First-principles data

* MoSSe [P3m1], neutral vacancy on the Se sublattice (site 4 of 4), supercell size: 36 atoms, reference: pure elements: LDA (remark: doubtful: it includes the strain energy of another functional's geometry) formation energy 2.9 eV
* Ru2CoCuAl8 [P4/mmm], neutral vacancy on the Ru sublattice (next to 8 Al and 2 Co), supercell size: 24 atoms, reference: pure elements: LDA (remark: doubtful: it includes the strain energy of another functional's geometry) formation energy 2.7 eV
* Ba3HfZr2O9 [P2/m], neutral Hf antisite on the Zr site, supercell size: 30 atoms, reference: pure elements: PBEsol (remark: doubtful) formation energy -0.5 eV
* RhPtCu6 [P-6m2], neutral Pt-on-Cu antisite (site 1 of 2), 24-atom cell, from the pure elements: PBEsol formation energy 0.0 eV
* LaYAl2O6 [R32], neutral Y antisite on the La site, supercell size: 40 atoms, reference: pure elements: optB88-vdW (remark: doubtful: it includes the strain energy of another functional's geometry) formation energy -0.4 eV
* ordered PbZr0.5Ti0.5O3 [Pm], neutral vacancy on the O sublattice (next to 1 Zr), supercell size: 30 atoms, reference: pure elements: PBE (remark: doubtful: it includes the strain energy of another functional's geometry) formation energy 4.8 eV
* W3MoN4 [Cm], neutral W vacancy (site 2 of 3), 24-atom cell, from the pure elements: PBE formation energy -2.3 eV
* HfZr2TaS8, neutral vacancy on the Zr sublattice (site 1 of 2) in a sheet, supercell size: 24 atoms, reference: pure elements: PBEsol formation energy 7.0 eV
* ordered Ge1.5Si1.5N4 [Cc], neutral vacancy on the N sublattice (site 2 of 8), supercell size: 28 atoms, reference: pure elements: MS2 (remark: doubtful: it includes the strain energy of another functional's geometry) formation energy 4.6 eV
* GeSi2N4 [I-42d], neutral Si antisite on the Ge site, supercell size: 28 atoms, reference: pure elements: revTPSS (remark: doubtful: it includes the strain energy of another functional's geometry) formation energy -2.4 eV
* LaGaTe3 [P3m1], neutral La vacancy, 35-atom cell, from the pure elements: PBE+D3(BJ) formation energy 5.7 eV
* In2Ga4SeS5, neutral vacancy on the S sublattice (site 1 of 5) in a sheet, supercell size: 36 atoms, reference: pure elements: r2SCAN+D3(BJ)-ATM formation energy 3.6 eV
* Se5S [C2], neutral Se antisite on the S site, selenium-rich, 36 atoms/cell: PBE+D3(BJ) formation energy 0.0 eV
* AlBN2 [P3m1], neutral vacancy on the N sublattice (next to 1 B), supercell size: 36 atoms, reference: pure elements: LDA (remark: doubtful: it includes the strain energy of another functional's geometry) formation energy 5.3 eV
* LaMn2Si2 [I4/mmm], neutral vacancy on the Si sublattice, supercell size: 25 atoms, reference: pure elements: PET-OMat-S (machine-learned potential) formation energy 3.2 eV
* Sc4AlN5 [C2/m], neutral Sc vacancy (site 1 of 2), 30-atom cell, from the pure elements: r2SCAN formation energy 9.9 eV